r²SCAN+rVV10 on rescaled PBEsol geometries run on Ni [Fm-3m], Ag impurity on the (111) surface, Ag adatom at an fcc hollow site on the terrace, unreconstructed vicinal (557) surface, A-type steps, terrace width 12.0 Å, one Ag per 7.3 Å of step length finished: Ag magnetic moment = 0.0 μB
r2SCAN run on Ti5Si3 [P6_3/mcm], vacancy-assisted Ag migration, on the Ti sublattice, in a pair with one Ti vacancy finished: local magnetic moment on Ag in the most stable configuration = 0.0 μB, defect relaxation volume in the ground state = -4.6 Å3, shortest Ag-Si distance in the lowest-energy state = 2.58 Å, shortest Ag-Ti distance in the lowest-energy state = 3.07 Å